Computed values

[r2SCAN on an unrelaxed geometry taken from a crystal] gaseous Nb(C5Me5)(C7H7) (C7H7 has SMILES C1=CC=C[CH-]C=C1), from the crystal with space group Pnma, 4 formula units per primitive cell, hypothetical packing copied from the Ta analogue, an ordered model of a disordered crystal: energy of the S = 3/2 state relative to the S = 1/2 state = 266 kJ/mol
[r2SCAN+rVV10] 4H-SiC(0001), with one OH on each top Si atom, band of the Si-O stretch of OH bonded to Si (mixed with the motion of the slab's own bonds; the higher in wavenumber of 2 such; one mode per cell), 1.0 nm² cell (remark: an idealized termination): harmonic normal-mode frequency = 948 cm-1, harmonic freq. (deuterated, H → D) = 945 cm-1
[harmonic transition-state theory on RPBE//rev-vdW-DF2] decomposition of the NO adsorbate to N and O adatoms on nickel (111): 200 °C forward rate constant, log10(k/s⁻¹) = -3.2, 300 °C forward rate constant, log10(k/s⁻¹) = -0.5, 400 °C forward rate constant, log10(k/s⁻¹) = 1.5, log10(k_rev/s⁻¹) at 300 °C, per site at unit coverages = -6.5
[r2SCAN with semicore states] amorphous In-Ga-Zn oxide (In:Ga:Zn = 2:1:2), Ga atom (bonded to 4 O at 1.83 to 1.85 Å), defect-free, quenched sample 3 (remark: such values missed their lab check; a learned potential made the glass): C_Q(⁷¹Ga) = -12.7 MHz
[ωB97X-D3(BJ)] transition structure for forming SiH2N(CH3)2 and NH3 from SiH3N(CH3)2 and NH2 by gas-phase abstraction, doublet pathway: imaginary frequency magnitude = 786 cm-1, sum of Hirshfeld charges on the atoms of the first reactant = 0.08 e, net spin population on the first reactant fragment = 0.32
[r2SCAN-D4//ωB97X-D3(BJ)] the gas-phase dissociative ionization e⁻ + ZrMe3 → ZrMe2 + CH3⁺ + 2 e⁻ (remark: not checked against measurements; a ground state's spin is unsure): minimum energy thermochemically required for the reaction at 0 K = 13.13 eV
[r2SCAN] CuLuAs2 in P4/nmm, No. 129, structure optimized with r2SCAN: mean Fermi velocity v_F = 11.9 ×10⁵ m/s
[HSE06] MgO, complex formed by a lithium-for-magnesium substitution and a missing magnesium atom, minimum-energy configuration at every charge state (remark: the supercell may bias an open shell's anisotropy; not checked against measurements): P_min (q = 0), lowest principal value of the elastic dipole tensor P_ij (P > 0 for expansion) = -1.5 eV, median of the three elastic dipole tensor eigenvalues for the defect with charge 0 (positive when the crystal tends to expand) = 6.7 eV, largest principal value of the elastic dipole tensor in charge state 0 (positive for lattice expansion) = 9.1 eV